Si: the Si(001) surface with 4 O added, structure ccd023 | PBEsol | energy relative to the initial configuration -1.97 eV